First-principles data

According to HSE06+D3(BJ), 1T-PtSe2 [P-3m1] (+3.38% shear strain between [1-100] and [11-20]) has a theoretical band gap of 0.0 eV. When PtSe2 (1T, P-3m1) is measured, the band gap is 0.62 eV (film, bilayer, scanning tunneling spectroscopy). According to GW (G₀W₀@r2SCAN), Zn3S2Se [P63mc] (at 2 GPa) has a theoretical band gap of 3.2 eV.